formula  case  theory  remark  binding energy (positive if bound) relative to interstitial H 8.3 Å into the Si0.75Ge0.25, Fermi level at the CBM of Si0.75Ge0.25 [eV]
Si vacancy with added H near the interface of SiO2 on Si0.75Ge0.25(001) strained to Si  Si0.75Ge0.25 side of interface 1, d = 3.5 Å  hybrid DFT (HSE06)  one site in one model; a nearby site is lower; a lower state of another sort isn't counted; the defect moves or rebonds away from this site; not checked against measurements  2.35